- Ga6Ge5 in R-3c, neutral Ge-on-Ga antisite, 44-atom cell, Ga-rich: SCAN (remark: doubtful: it includes the strain energy of another functional's geometry) formation enthalpy 0.5 eV
- Ga5Al2As7 in Imm2, neutral As-on-Ga antisite (site 3 of 3), 28-atom cell, from the pure elements: r²SCAN+rVV10 formation enthalpy 2.3 eV
- ordered In0.625Al0.375As in No. 8, neutral vacancy on the In sublattice (V_{In}) (site 2 of 5), pure-element reservoirs, 32-atom supercell: DFT-LDA (remark: doubtful: it includes the strain energy of another functional's geometry) formation enthalpy 3.5 eV
- Mg14AgIn in No. 123, neutral vacancy on the Mg sublattice (V_{Mg}) (site 3 of 5), pure-element reservoirs, 32-atom supercell: HSE06 hybrid DFT (remark: doubtful: it includes the strain energy of another functional's geometry) formation enthalpy 0.7 eV
- Pb2HgS2I2 in No. 12, neutral vacancy on the Pb sublattice (V_{Pb}), pure-element reservoirs, 35-atom supercell: r2SCAN meta-GGA (remark: doubtful: it includes the strain energy of another functional's geometry) formation enthalpy 3.8 eV
- Mg2OS in No. 59, neutral interstitial S (S_{i}), pure-element reservoirs, 32-atom supercell: HSE06 hybrid DFT (remark: doubtful: it includes the strain energy of another functional's geometry) formation enthalpy 2.6 eV
- Mg2La3In4 in No. 12, neutral vacancy on the La sublattice (V_{La}) (site 2 of 2), pure-element reservoirs, 36-atom supercell: r2SCAN meta-GGA formation enthalpy 2.6 eV
- SrRh6GeAs3 in No. 187, neutral Ge-on-As antisite (Ge_{As}), pure-element reservoirs, 33-atom supercell: r2SCAN meta-GGA formation enthalpy 0.0 eV
- MgYPd5P2 in No. 123, neutral vacancy on the Pd sublattice (V_{Pd}) (14-fold site), pure-element reservoirs, 36-atom supercell: GGA-PBEsol formation enthalpy 1.9 eV
- ZrRhAs in No. 157, neutral Rh-on-Zr antisite (Rh_{Zr}), pure-element reservoirs, 27-atom supercell: SevenNet-l3i5 (machine-learned potential) formation enthalpy 1.5 eV
- InAl2P3 in No. 156, neutral vacancy on the P sublattice (V_{P}) (site 4 of 6), pure-element reservoirs, 48-atom supercell: r²SCAN+D3(BJ) (remark: doubtful) formation enthalpy 2.7 eV
- TaNi4Cu in F-43m, neutral C interstitial, 24-atom cell, from the pure elements: OFR2 (remark: doubtful: it includes the strain energy of another functional's geometry) formation enthalpy 2.0 eV
- NbMn4In in No. 216, neutral In-on-Nb antisite (In_{Nb}), pure-element reservoirs, 24-atom supercell: PET-OMat-S (machine-learned potential) formation enthalpy 2.3 eV
- CaCuAs in I41md, neutral Cu-on-As antisite, 30-atom cell, from the pure elements: PET-OMat-S (machine-learned potential) formation enthalpy 2.6 eV
- Ni2B in Pnma, neutral Ni vacancy (15-fold site), 24-atom cell, Ni-rich: GGA-PBEsol formation enthalpy 1.8 eV
- ordered CdS0.25Se0.5Te0.25 in No. 160, neutral S-on-Se antisite (S_{Se}) (site 1 of 2), pure-element reservoirs, 32-atom supercell: GGA-PBEsol formation enthalpy -0.1 eV